(001)-oriented polar orthorhombic Hf0.5Zr0.5O2 (space group Pca2_1) between short-circuited (110)-oriented tungsten electrodes, 8 cation planes thick, ordered alloy, bcc W strained to fit the film, abrupt single-domain model, polarization counted from cubic fluorite / PBEsol with a finer k-mesh on r2SCAN+rVV10 geometries (remark: the same calculation in HSE06 missed its lab check) / electron barrier (interface that the polarization points away from): 1.39 eV / electron barrier (interface that the polarization points toward): 1.63 eV / hole barrier (interface that the polarization points away from): 2.66 eV / hole barrier (interface that the polarization points toward): 2.42 eV
shorted KNbO3-based FeCAP (P4mm phase, (001) orientation) with Ir(001) electrodes, 17 cation planes thick, ending in KO, fcc Ir strained to fit the film, abrupt single-domain model / PBEsol on r2SCAN+rVV10 geometries (remark: the same calculation in HSE06 missed its lab check; carriers spilled into the film in r2SCAN+rVV10, so barriers and fields reflect a pinned band edge, not the interface) / electron barrier (interface that the polarization points away from): 0.35 eV / electron barrier (interface that the polarization points toward): -0.11 eV / hole barrier (interface that the polarization points away from): 1.19 eV / hole barrier (interface that the polarization points toward): 1.66 eV
wurtzite-phase Ga0.67Sc0.33N(0001) layer between two platinum (111) contacts held at the same potential, 8 cation planes thick, ordered alloy with zigzag chains of the rarer cation, fcc Pt strained to fit the film, abrupt single-domain model / LDA on r2SCAN+rVV10 geometries (remark: the same calculation in HSE06 missed its lab check) / electron barrier (interface that the polarization points away from): 1.87 eV / electron barrier (interface that the polarization points toward): 2.12 eV / hole barrier (interface that the polarization points away from): 1.23 eV / hole barrier (interface that the polarization points toward): 0.98 eV
MFM capacitor at V = 0 (film: Pca21 Hf0.5Zr0.5O2 (001), both electrodes: TaC (111) with C termination), 8 cation planes thick, ordered alloy, rock-salt TaC strained to fit the film, single domain, polarization counted from cubic fluorite / TASK on r2SCAN+rVV10 geometries (remark: the same calculation in HSE06 missed its lab check; an electrode reconstructed; an interface reacted) / electron barrier (interface that the polarization points away from): 2.59 eV / electron barrier (interface that the polarization points toward): 2.79 eV / hole barrier (interface that the polarization points away from): 2.81 eV / hole barrier (interface that the polarization points toward): 2.61 eV
MFM capacitor at V = 0 (film: Pca21 ZrO2 (001), both electrodes: ZrN (111) with Zr termination), 8 cation planes thick, rock-salt ZrN strained to fit the film, abrupt single-domain model, polarization counted from cubic fluorite / spin-polarized r2SCAN+rVV10 on geometries relaxed without spin (remark: the same calculation in HSE06 missed its lab check; the electrode is strained by up to 6.2%; a band edge is near the Fermi level in r2SCAN+rVV10, so carriers may spill into the film) / electron barrier (interface that the polarization points away from): 0.68 eV / electron barrier (interface that the polarization points toward): 0.31 eV / hole barrier (interface that the polarization points away from): 3.74 eV / hole barrier (interface that the polarization points toward): 4.11 eV
(001)-oriented polar orthorhombic Hf0.5Zr0.5O2 (space group Pca2_1) between short-circuited (110)-oriented molybdenum electrodes, 8 cation planes thick, ordered alloy, bcc Mo strained to fit the film, abrupt single-domain model, polarization counted from cubic fluorite, with 1/2 F added for each outermost cation at its top interface, polarized away from the top interface / RPBE on r2SCAN+rVV10 geometries (remark: the same calculation in HSE06 missed its lab check) / electron barrier (interface that the polarization points away from): 1.23 eV / electron barrier (interface that the polarization points toward): 1.34 eV / hole barrier (interface that the polarization points away from): 2.92 eV / hole barrier (interface that the polarization points toward): 2.80 eV
short-circuited TiB2(0001)/Al0.67Sc0.33N(0001)/TiB2(0001) capacitor with a wurtzite film and B-terminated electrodes, 8 cation planes thick, ordered alloy with zigzag chains of the rarer cation, AlB2-type TiB2 strained to fit the film, abrupt single-domain model / PBEsol with a finer k-mesh on r2SCAN+rVV10 geometries (remark: the same calculation in HSE06 missed its lab check; the electrode is strained by up to 6.8%; an electrode reconstructed) / electron barrier (interface that the polarization points away from): 1.05 eV / electron barrier (interface that the polarization points toward): 2.35 eV / hole barrier (interface that the polarization points away from): 1.97 eV / hole barrier (interface that the polarization points toward): 0.66 eV
MFM capacitor at V = 0 (film: Pca21 ZrO2 (001), both electrodes: WN (0001) with N termination), 8 cation planes thick, NiAs-type WN strained to fit the film, abrupt single-domain model, polarization counted from cubic fluorite / r2SCAN+rVV10 (remark: the same calculation in HSE06 missed its lab check; the electrode is strained by up to 6.8%; an electrode reconstructed) / electron barrier (interface that the polarization points away from): 1.34 eV / electron barrier (interface that the polarization points toward): 2.98 eV / hole barrier (interface that the polarization points away from): 3.11 eV / hole barrier (interface that the polarization points toward): 1.47 eV
wurtzite-phase Al0.67Sc0.33N(0001) layer between two platinum (111) contacts held at the same potential, 16 cation planes thick, ordered alloy with zigzag chains of the rarer cation, fcc Pt strained to fit the film, abrupt single-domain model / TASK on r2SCAN+rVV10 geometries (remark: the same calculation in HSE06 missed its lab check) / electron barrier (interface that the polarization points away from): 2.35 eV / electron barrier (interface that the polarization points toward): 2.70 eV / hole barrier (interface that the polarization points away from): 1.60 eV / hole barrier (interface that the polarization points toward): 1.26 eV
a shorted capacitor of tetragonal (P4mm) PbTiO3 (001) between RuO2-ended SrRuO3(001) electrodes, 13 cation planes thick, ending in PbO, cubic perovskite SrRuO3 strained to fit the film, abrupt single-domain model / spin-polarized r2SCAN+rVV10 on geometries relaxed without spin (remark: the same calculation in HSE06 missed its lab check; a band edge is near the Fermi level in r2SCAN+rVV10, so carriers may spill into the film) / electron barrier (interface that the polarization points away from): 1.16 eV / electron barrier (interface that the polarization points toward): 0.18 eV / hole barrier (interface that the polarization points away from): 0.80 eV / hole barrier (interface that the polarization points toward): 1.77 eV
a shorted capacitor of polar (Pca21) Hf0.5Zr0.5O2 (001) between N-ended VN(111) electrodes, 8 cation planes thick, ordered alloy, rock-salt VN strained to fit the film, abrupt single-domain model, polarization counted from cubic fluorite / HSE06 band edges on the r2SCAN+rVV10 line-up (remark: this method missed its lab check; an electrode reconstructed; sensitive to spin) / electron barrier (interface that the polarization points away from): 2.37 eV / electron barrier (interface that the polarization points toward): 3.41 eV / hole barrier (interface that the polarization points away from): 3.47 eV / hole barrier (interface that the polarization points toward): 2.42 eV
shorted PbTiO3-based FeCAP (P4mm phase, (001) orientation) with Ag(001) electrodes, 17 cation planes thick, ending in TiO2, fcc Ag strained to fit the film, abrupt single-domain model / HSE06 band edges on the r2SCAN+rVV10 line-up (remark: this method missed its lab check; the electrode is strained by up to 5.0%; carriers spilled into the film in r2SCAN+rVV10, so barriers and fields reflect a pinned band edge, not the interface) / electron barrier (interface that the polarization points away from): 1.16 eV / electron barrier (interface that the polarization points toward): -0.03 eV / hole barrier (interface that the polarization points away from): 1.68 eV / hole barrier (interface that the polarization points toward): 2.87 eV
short-circuited thin-film capacitor of (001)-oriented P4mm BaTiO3 contacted by the VO2 planes of two SrVO3(001) electrodes, 17 cation planes thick, ending in BaO, cubic perovskite SrVO3 strained to fit the film, abrupt single-domain model / RPBE on r2SCAN+rVV10 geometries (remark: the same calculation in HSE06 missed its lab check; carriers spilled into the film in r2SCAN+rVV10, so barriers and fields reflect a pinned band edge, not the interface) / electron barrier (interface that the polarization points away from): 0.41 eV / electron barrier (interface that the polarization points toward): -0.16 eV / hole barrier (interface that the polarization points away from): 1.49 eV / hole barrier (interface that the polarization points toward): 2.05 eV
a shorted capacitor of tetragonal (P4mm) PbTiO3 (001) between Rh-ended RhAl(001) electrodes, 16 cation planes thick, ending in TiO2 below and PbO above, CsCl-type RhAl strained to fit the film, abrupt single-domain model, polarized away from the top interface / LDA on r2SCAN+rVV10 geometries (remark: the same calculation in HSE06 missed its lab check; the electrode is strained by up to 7.8%; carriers spilled into the film in r2SCAN+rVV10, so barriers and fields reflect a pinned band edge, not the interface) / electron barrier (interface that the polarization points away from): 0.66 eV / electron barrier (interface that the polarization points toward): -0.35 eV / hole barrier (interface that the polarization points away from): 0.93 eV / hole barrier (interface that the polarization points toward): 1.94 eV
MFM capacitor of tetragonal (P4mm) BaTiO3 (001) with its VN(001) top and bottom electrodes shorted, 17 cation planes thick, ending in BaO, rock-salt VN strained to fit the film, abrupt single-domain model / PBEsol on r2SCAN+rVV10 geometries (remark: the same calculation in HSE06 missed its lab check; carriers spilled into the film in r2SCAN+rVV10, so barriers and fields reflect a pinned band edge, not the interface) / electron barrier (interface that the polarization points away from): -0.45 eV / electron barrier (interface that the polarization points toward): 0.04 eV / hole barrier (interface that the polarization points away from): 2.28 eV / hole barrier (interface that the polarization points toward): 1.80 eV
shorted thin-film capacitor of wurtzite-structured Al0.75Sc0.25N(0001) with Si-terminated CoSi2(111) as top and bottom electrodes, 8 cation planes thick, ordered alloy with zigzag chains of the rarer cation, fluorite-type CoSi2 strained to fit the film, abrupt single-domain model / PBEsol with a finer k-mesh on r2SCAN+rVV10 geometries (remark: the same calculation in HSE06 missed its lab check; an electrode reconstructed) / electron barrier (interface that the polarization points away from): 1.14 eV / electron barrier (interface that the polarization points toward): 1.54 eV / hole barrier (interface that the polarization points away from): 2.45 eV / hole barrier (interface that the polarization points toward): 2.05 eV